Calculated properties

compound, system, theory, remark, minimum La–C interatomic distance in charge state +1 [angstrom], "distance of the La atom from the lattice site, charge +1 [angstrom]"
4H-SiC, "La on the Si site, Wyckoff 2a site, 4-fold coordinated by C, mean neighbour distance 1.88 Å", r2SCAN, this charge state isn't settled, 2.27, 0.19